{"formula": "HCOOH on the (10-15) face of ruthenium precovered by N,N′-dimethylacetamidinate at 2.4 per nm²", "case": "1.69 nm² cell, Me-amd: N,N'-dimethylacetamidinate", "xc": "rev-vdW-DF2", "adsorbate net charge from Bader charge analysis [e]": -0.13, "ΔWF on adsorption [eV]": -0.19, "highest adsorbate normal-mode frequency (harmonic approximation) [cm-1]": 2964}
{"formula": "SiH2(NEt2)2 adsorbed on bare wurtzite ZnO(10-10)", "case": "coverage 0.54 per nm², intact", "xc": "r²SCAN+rVV10", "remark": "partly dissociated, with a bond stretched by over 18%", "Q_Bader(adsorbate), net [e]": 0.35, "change in vacuum level on adsorption [eV]": -0.66}
{"formula": "HCOOH adsorbed on hydroxylated monoclinic HfO2(001), with 7.6 bridging OH per nm²", "case": "coverage 0.95 per nm², intact", "xc": "r²SCAN+rVV10", "remark": "at best metastable, as a reacted form is lower in r2SCAN+rVV10", "Q_Bader(adsorbate), net [e]": -0.01, "change in vacuum level on adsorption [eV]": -0.34}
{"formula": "Mo(CO)6 adsorbed on the clean Al(111) surface", "case": "coverage 0.91 per nm², intact", "xc": "r²SCAN+rVV10", "remark": "at best metastable, as a reacted form is lower in r2SCAN+rVV10; some Bader basins are ill defined", "Q_Bader(adsorbate), net [e]": -0.08}
{"formula": "SiMe3(NMe2) adsorbed on Pt(111), with a quarter layer of O in fcc hollows (2×2)", "case": "coverage 0.94 per nm², intact", "xc": "r²SCAN+rVV10", "Q_Bader(adsorbate), net [e]": 0.38, "adsorbate-induced work-function shift, Δφ [eV]": -1.38}
{"formula": "MoP(PF3)2 adsorbate on the mixed molybdenum/nitrogen termination of beta-Mo2N(001)", "xc": "rev-vdW-DF2", "adsorbate net charge from Bader charge analysis [e]": -1.02, "adsorption-induced work function shift Δφ for a surface area of 1.62 nm² per adsorbate [eV]": 0.72, "highest adsorbate normal-mode frequency (harmonic approximation) [cm-1]": 827}
{"formula": "SiCH3 on the Sc/Si-terminated ScSi(010) surface (c < a < b setting)", "xc": "rev-vdW-DF2", "adsorbate net charge from Bader charge analysis [e]": -0.83, "adsorption-induced work function shift Δφ for a surface area of 1.16 nm² per adsorbate [eV]": 0.21, "highest adsorbate normal-mode frequency (harmonic approximation) [cm-1]": 2965}
{"formula": "atomic C on the (110) facet of CoAl terminated by both Al and Co, precovered with 6.6 CO per square nanometre", "case": "0.91 nm² cell", "xc": "rev-vdW-DF2", "remark": "the layer rearranges into a higher form than its reference, and a lower one may exist", "adsorbate net charge from Bader charge analysis [e]": -1.60, "ΔWF on adsorption [eV]": -0.01, "highest adsorbate normal-mode frequency (harmonic approximation) [cm-1]": 866}
{"formula": "NbF5 on Si-terminated NbSi2(10-12) with 7.8 Cl atoms per nm² preadsorbed", "case": "1.53 nm² cell", "xc": "rev-vdW-DF2", "remark": "the surface itself rearranges; the layer rearranges into a lower form than its reference; the layer has a lower arrangement that the search missed", "adsorbate net charge from Bader charge analysis [e]": -0.12, "ΔWF on adsorption [eV]": 0.32, "highest adsorbate normal-mode frequency (harmonic approximation) [cm-1]": 698}
{"formula": "CH3CH(CH3)OH on CH2CHCH2-precovered Ir(111) (2.9 CH2CHCH2/nm²)", "case": "1.03 nm² cell", "xc": "rev-vdW-DF2", "remark": "the layer rearranges into a higher form than its reference, and a lower one may exist", "adsorbate net charge from Bader charge analysis [e]": 0.07, "ΔWF on adsorption [eV]": -0.10, "highest adsorbate normal-mode frequency (harmonic approximation) [cm-1]": 3513}
{"formula": "NO adsorption complex on Si0.5Ge0.5(100)-(2x1) at an chlorine coverage of one atom per dimer atom", "case": "coverage 0.82 per nm², intact", "xc": "r²SCAN+rVV10", "remark": "the gap nearly closes, so it's sensitive to the cell and method; one random arrangement of the alloy; at best metastable, as a reacted form is lower in r2SCAN+rVV10", "Q_Bader(adsorbate), net [e]": 0.00, "change in vacuum level on adsorption [eV]": -0.08, "absolute value of the Hirshfeld magnetic moment on the adsorbate [μ_B]": 0.94}
{"formula": "Ti(cyclo[CCHCHCHCHCH]) adsorbed on Si/Ti-terminated C54-TiSi2(131) (axes a < b < c)", "xc": "rev-vdW-DF2", "adsorbate net charge from Bader charge analysis [e]": -0.56, "adsorption-induced work function shift Δφ for a surface area of 1.11 nm² per adsorbate [eV]": -0.57, "highest adsorbate normal-mode frequency (harmonic approximation) [cm-1]": 3114}
{"formula": "incoming H atom adsorbed on Mo(321) with 5.4 Si per nm² already on the surface", "case": "1.11 nm² cell", "xc": "rev-vdW-DF2", "adsorbate net charge from Bader charge analysis [e]": -0.44, "ΔWF on adsorption [eV]": 0.00, "highest adsorbate normal-mode frequency (harmonic approximation) [cm-1]": 1136}
{"formula": "hexafluorobutadiene adsorbed on bare In0.5Ga0.5As(110)", "case": "coverage 0.69 per nm², intact", "xc": "r²SCAN+rVV10", "remark": "the alloy is an ordered stand-in", "Q_Bader(adsorbate), net [e]": -0.93, "change in vacuum level on adsorption [eV]": 0.41}
{"formula": "atomic Ru adsorbed on Ru/Si-terminated CsCl-type RuSi(110) precovered with 4.1 F per nm²", "case": "0.97 nm² cell", "xc": "rev-vdW-DF2", "remark": "the surface itself rearranges", "adsorbate net charge from Bader charge analysis [e]": -0.64, "ΔWF on adsorption [eV]": -0.27, "highest adsorbate normal-mode frequency (harmonic approximation) [cm-1]": 185}
{"formula": "acetic acid adsorbed on α-quartz SiO2(0001) with 9.7 F per nm²", "case": "coverage 0.70 per nm², intact", "xc": "r²SCAN+rVV10", "Q_Bader(adsorbate), net [e]": 0.03, "change in vacuum level on adsorption [eV]": -0.49}
{"formula": "Me-amd adsorbed on Al-terminated Ni2Al3(10-11)", "case": "Me-amd: N,N'-dimethylacetamidinate", "xc": "rev-vdW-DF2", "adsorbate net charge from Bader charge analysis [e]": -0.98, "adsorption-induced work function shift Δφ for a surface area of 1.21 nm² per adsorbate [eV]": -0.88, "highest adsorbate normal-mode frequency (harmonic approximation) [cm-1]": 3078}
{"formula": "Co(CH3C(O)CC(CH3)O)(acac) adsorbed on Co/Si-terminated CoSi2(110)", "case": "acac: acetylacetonate", "xc": "rev-vdW-DF2", "adsorbate net charge from Bader charge analysis [e]": -2.58, "adsorption-induced work function shift Δφ for a surface area of 1.62 nm² per adsorbate [eV]": -0.69, "highest adsorbate normal-mode frequency (harmonic approximation) [cm-1]": 3057}
{"formula": "H2O on Si-terminated Mo3Si(110) with 11.8 O atoms per nm² preadsorbed", "case": "1.35 nm² cell", "xc": "rev-vdW-DF2", "remark": "the surface itself rearranges; an adsorbed state may be short-lived; the layer has a lower arrangement that the search missed", "adsorbate net charge from Bader charge analysis [e]": -0.02, "ΔWF on adsorption [eV]": -0.50, "highest adsorbate normal-mode frequency (harmonic approximation) [cm-1]": 3612}
{"formula": "acetic acid adsorbed on GaAs(100)-(2×2), ending in As dimers with one H each", "case": "coverage 0.78 per nm², intact", "xc": "r²SCAN+rVV10", "Q_Bader(adsorbate), net [e]": -0.07, "change in vacuum level on adsorption [eV]": -0.30}
{"formula": "SiH3N(CH3)2 adsorbed on Si-terminated NiSi2(111) precovered with 15.6 Si per nm²", "case": "1.15 nm² cell", "xc": "rev-vdW-DF2", "remark": "the surface itself rearranges; the layer rearranges into a lower form than its reference", "adsorbate net charge from Bader charge analysis [e]": -0.04, "ΔWF on adsorption [eV]": -1.52, "highest adsorbate normal-mode frequency (harmonic approximation) [cm-1]": 3024}
{"formula": "SiH2I2 on the clean bixbyite In2O3(111) surface", "case": "coverage 0.56 per nm², intact", "xc": "r²SCAN+rVV10", "remark": "at best metastable, as a reacted form is lower in r2SCAN+rVV10", "Q_Bader(adsorbate), net [e]": 0.26, "change in vacuum level on adsorption [eV]": 0.41}
{"formula": "IrCl(CO)3 adsorbed on Si-terminated IrSi(011) (axes b < a < c) precovered with 10.2 H per nm²", "case": "1.57 nm² cell", "xc": "rev-vdW-DF2", "remark": "the layer rearranges into a higher form than its reference, and a lower one may exist", "adsorbate net charge from Bader charge analysis [e]": -1.08, "ΔWF on adsorption [eV]": 0.02, "highest adsorbate normal-mode frequency (harmonic approximation) [cm-1]": 2037}
{"formula": "W(NtBu)2(NMe2)2 adsorbed on fluorinated bixbyite Y2O3(111), with 3.1 bridging F per nm²", "case": "coverage 0.52 per nm², intact", "xc": "r²SCAN+rVV10", "Q_Bader(adsorbate), net [e]": -0.11, "change in vacuum level on adsorption [eV]": -0.53}
{"formula": "cyclic C(CH3)CH2CH2CH2CH2 adsorbed on the Si-terminated HfSi(210) surface (lattice parameters b < c < a)", "xc": "rev-vdW-DF2", "adsorbate net charge from Bader charge analysis [e]": -0.63, "adsorption-induced work function shift Δφ for a surface area of 1.07 nm² per adsorbate [eV]": -0.70, "highest adsorbate normal-mode frequency (harmonic approximation) [cm-1]": 2997}
{"formula": "Mo(CO)6 on Si-terminated tetragonal MoSi2(112) in the presence of preadsorbed iodine (4.8 × 10¹⁴ atoms/cm²)", "case": "1.65 nm² cell", "xc": "rev-vdW-DF2", "adsorbate net charge from Bader charge analysis [e]": -0.08, "ΔWF on adsorption [eV]": -0.14, "highest adsorbate normal-mode frequency (harmonic approximation) [cm-1]": 2098}
{"formula": "PDMAT adsorption on bare Ta(110)", "case": "coverage 0.81 per nm², intact", "xc": "r²SCAN+rVV10", "remark": "partly dissociated, with a bond stretched by over 18%; at best metastable, as a reacted form is lower in r2SCAN+rVV10", "Q_Bader(adsorbate), net [e]": -1.11, "adsorbate-induced work-function shift, Δφ [eV]": -2.09}
{"formula": "NF3 adsorbed on bare β-Si3N4(0001)", "case": "coverage 0.67 per nm², intact", "xc": "r²SCAN+rVV10", "remark": "the surface is metastable, as it has a lower form; at best metastable, as a reacted form is lower in r2SCAN+rVV10", "Q_Bader(adsorbate), net [e]": -0.01, "change in vacuum level on adsorption [eV]": -0.38}
{"formula": "Rh(CH2CHCH2)(CO)2 on NH-precovered Rh(111) (6.0 NH/nm²)", "case": "1.01 nm² cell", "xc": "rev-vdW-DF2", "remark": "the layer rearranges into a higher form than its reference, and a lower one may exist", "adsorbate net charge from Bader charge analysis [e]": -0.34, "ΔWF on adsorption [eV]": 0.30, "highest adsorbate normal-mode frequency (harmonic approximation) [cm-1]": 3111}
{"formula": "Ni(acac)2 adsorbed on Al/Ni-terminated NiAl(110) precovered with 4.9 C2H5 per nm²", "case": "1.64 nm² cell, acac: acetylacetonate", "xc": "rev-vdW-DF2", "adsorbate net charge from Bader charge analysis [e]": 0.00, "ΔWF on adsorption [eV]": -0.01, "highest adsorbate normal-mode frequency (harmonic approximation) [cm-1]": 3124}
{"formula": "Al(N(CH3)2) adsorbed on Al/Rh-terminated RhAl(110) precovered with 15.8 Al per nm²", "case": "1.01 nm² cell", "xc": "rev-vdW-DF2", "remark": "the surface itself rearranges", "adsorbate net charge from Bader charge analysis [e]": -0.33, "ΔWF on adsorption [eV]": -0.68, "highest adsorbate normal-mode frequency (harmonic approximation) [cm-1]": 2991}
{"formula": "cyclo[C(CH3)CHCCHCH] adsorbed on Al-terminated D023-ZrAl3(110)", "xc": "rev-vdW-DF2", "adsorbate net charge from Bader charge analysis [e]": -1.48, "adsorption-induced work function shift Δφ for a surface area of 1.47 nm² per adsorbate [eV]": 0.03, "highest adsorbate normal-mode frequency (harmonic approximation) [cm-1]": 3110}